DFT results

Crystal  Case  Theory  Remark  Harmonic wavenumber of the guest with the sheet held still (14th highest mode) [cm-1]
one CH4 molecule on free-standing graphene with a six-atom hole (one ring) whose 6 rim atoms are replaced by O  at the transition state for passing through  r²SCAN+rVV10  within the noise  32